First-principles data

Ti (P63/mmc), midpoint of the slip by 1/3[1-100] on (0001), in a short supercell | RPBE on r2SCAN geometries (remark: not checked against measurements) | generalized stacking-fault energy, γ: 351 mJ/m²
amorphous Al2O3 film surface with an areal OH density of 7.2/nm², reaction O-[C3H9Si]* + MoO2Cl2 → O-MoO2Cl* + [C3H9Si]Cl at a full inhibitor layer of hexamethyldisilazane (bound by SiMe3(NHSiMe3) + H* → SiC3H9* + SiC3H11N; 2.7 per nm²), less one molecule per cell,, 1.11 nm² slab cell, gas phase at 10 Pa | transition-state theory on ωB97M-V//r2SCAN+rVV10 (remark: not checked against measurements; one patch of a glass that a learned potential made; the slab has a lower form; with estimated vibrations) | common logarithm of the net per-site reaction rate in s⁻¹ at 250 °C, competition from other reactions ignored: -4.3 | common logarithm of the net per-site reaction rate in s⁻¹ at 400 °C, competition from other reactions ignored: -3.7 | common logarithm of the net per-site reaction rate in s⁻¹ at 550 °C, competition from other reactions ignored: -3.3
gas-phase reaction Hf(CH3)2Cp2 + SiH3OH → Hf(OSiH3)(CH3)Cp2 + CH4, second reactant: a molecular model of a lone silanol, in its smallest model; surface modeled: silica | PBE0-D3(BJ)//ωB97X-D3(BJ) (remark: not checked against measurements) | ΔH‡ (298 K, singlet path, vs. separated reactants): 9.5 kJ/mol
wurtzite ZnO, (0001) film at +2% biaxial strain, single domain | LDA (remark: not checked against measurements) | elastic modulus C11: 216 GPa | elastic modulus C12: 128 GPa | elastic modulus C13: 114 GPa | elastic modulus C33: 197 GPa | elastic modulus C44: 42 GPa
amorphous Ti37Al27C36 with one added In atom, largest-void insertion with ionic relaxation, mean of the per-site values | PBEsol on r2SCAN geometries (remark: not checked against measurements; a learned potential made the glass) | solution energy relative to bulk In: 0.98 eV
m-HfO2, nearest-neighbor H_i–N_i pair, spin state with total moment 0 μB for defect charge 0 and 1 μB for defect charge -1 | HSE06 (remark: one charge is never the lowest (negative U); from an extrapolated curve; such values missed their lab check) | structural relaxation energy of the q = -1 state from the atomic positions of the q = 0 state: 3.46 eV | S_HR in charge state -1, from the geometry of charge state 0: 86
Mo(HF)NF* → MoNF* + HF* on the Mo/N-terminated β-Mo2N(001) surface | harmonic transition-state theory on rev-vdW-DF2 (remark: this method missed its lab check on barriers; no saddle, as the path falls straight to the products) | log10 of the forward rate constant in s⁻¹ at 200 °C: 12.0 | log10 of the forward rate constant in s⁻¹ at 300 °C: 12.1 | log10 of the forward rate constant in s⁻¹ at 400 °C: 12.2
gas-phase ion-pair formation e⁻ + RhCp(PF3) → Rh(PF3)⁺ + Cp⁻ + e⁻ | r2SCAN-D4//ωB97X-D3(BJ) (remark: not checked against measurements; a ground state's spin is unsure) | 0 K thermochemical limit for the reaction: 9.04 eV
gaseous trimethylphosphine (PMe3), P atom (bonded to 3 C), isolated molecule | r2SCAN on r2SCAN+rVV10 geometries | Bader charge on P in the ground state: 1.51 e | q_Bader(P) with the core hole (hole charge included): 0.44 e
hydrogenated amorphous silicon carbide (SiC:H) with 42% H (modelled as Si40C44H60), reaction Si-C + H2 → Si-H + H-C of one molecule with one Si-C bond, at one 1.97 Å bond picked for a low transition state, with the attacked Si bonded to 3 C and 1 Si, and the leaving C to 2 H and 2 Si at angles of 103°, 110° and 130° to the bond | transition-state theory on r2SCAN+rVV10 (remark: not checked against measurements; the glass is a bond-switching model; other bonds change too; may be several orders of magnitude too high; no tunnelling or back reaction) | log10 of the rate constant in s⁻¹ from the pre-reaction complex at 25 °C: -6.5 | lg r at 25 °C (reaction frequency r per bond in s⁻¹, gas uptake equilibrated at 1 bar): -26.6
single K adatom on a free-standing pristine 1T-PtSe2 monolayer, relaxed adsorption geometry | r2SCAN+rVV10 | QTAIM charge of K: 0.87 e | shortest K–Se distance d_min: 3.24 Å
hydrolysis of the Si–N bond in the SiCN cluster model Si(CH2SiH3)(OH)2-NHSiH3 by H2O in aqueous solution, 3 additional explicit water molecules, pure water, direct pathway without an adduct | PBE0-D3(BJ)/SMD//B3LYP-D4 (remark: this method missed its lab check; the change with temperature is unreliable; ωB97M-V's Si-N barriers are far below those from measured etch rates) | per-bond log10 TST rate (rate in s⁻¹) in water alone at T = 80 °C: -2.3 | per-bond log10 TST rate (rate in s⁻¹) in water alone at T = 160 °C: -1.2
an O vacancy in amorphous In-Ga-Zn oxide (In:Ga:Zn = 2:1:1), mean over samples | r2SCAN (remark: a learned potential made the glass; not checked against measurements) | effective long-range hopping barrier with the deepest site as energy zero, charge +2: 1.30 eV
Si–Si bond-breaking reaction between liquid water and an edge SiF2-Si unit of the H-saturated Si10 cage representing a silicon (100) facet, associative mechanism, in pure water, 3 extra water molecules treated explicitly | ωB97M-V/SMD//B3LYP-D4 (remark: this method missed its lab check) | electronic complexation energy (reactant complex minus separated reactants): -26.0 kJ/mol | electronic energy of TS1 (Si–O bond formation and H transfer) relative to the separated reactants: -1.6 kJ/mol | relative electronic energy of the first intermediate (adduct, separated reactants = 0): -28.5 kJ/mol | electronic energy of transition state 2, where the silicon–silicon bond breaks, relative to infinitely separated reactants: 6.7 kJ/mol | E_el(INT2, bond cleaved, new group on the center) − E_el(separated reactants): 2.7 kJ/mol | ΔE_elec of the third TS (2 H transfers) relative to the isolated reactants: 15.9 kJ/mol
amorphous In-Ga-O with In:Ga = 1:1, O atom (bonded to 3 In and 1 Ga; 3.01 Å from the defect) at an O vacancy holding two H (charge 0; as two H on metals; the missing O was bonded to 1 In and 2 Ga; nearest metals Ga at 1.9 Å, Ga at 2.0 Å, In at 2.2 Å, In at 3.5 Å and Ga at 3.7 Å) | LAK on r2SCAN geometries (remark: such values missed their lab check; a learned potential made the glass; the sign means little, as η is near 1) | ¹⁷O quadrupole coupling C_Q (eQV_zz/h): -1.63 MHz
otherwise hydrogen-terminated Si(001) 2x1 surface with rebonded SB-type steps, reaction SiH3CH3(g) → SiH2CH3* + H* (dissociative adsorption) at the two atoms of the upper terrace's last dimer (bare Si and bare Si), 4.73 nm² slab cell | HSE06-D3(BJ)//r2SCAN+rVV10 (remark: not checked against measurements) | E_ads of the unreacted molecule (negative = bound): -0.42 eV | reaction energy relative to the separated reactants: -2.39 eV